formula & symmetry & method & κ_lat along the a axis at 300 K from the phonon Boltzmann equation in r2SCAN [W/m·K] & κL along b at 300 K (r2SCAN, phonon BTE) [W/m·K] & c-axis lattice thermal conductivity at 300 K from the Boltzmann transport equation with r2SCAN [W/m·K] & thermal-conductivity-weighted median phonon mean free path at 300 K from r2SCAN BTE calculations [nm] & r2SCAN-BTE orientationally averaged lattice thermal conductivity at 300 K in the isotopically pure limit [W/m·K] & proportion of heat-carrying phonon scattering due to four-phonon interactions in an r2SCAN BTE calculation at 300 K [%] \\
\hline
Au₂GeF₈ & P1̄ & r2SCAN+rVV10 & 3.14 & 1.61 & 2.36 & 10.7 & 2.42 & 22.6 \\